Calculated properties

[DFT-r2SCAN] As dangling bond (back-bonded to two Ga) near the Al2O3/As-terminated GaAs(001) interface, 0.7 Å into the GaAs from interface 1, the upper As-terminated (001) face of GaAs against Al2O3, total charge 0, reaction: among the atoms of As-H + HF, a step that breaks As-H and F-H and forms As-As and H-H (remark: one path at one site in one model; the start was held apart, and is no minimum; not checked against measurements): relative energy of the initial configuration (zero: neutral passivated defect alone + gaseous HF) = -0.30 eV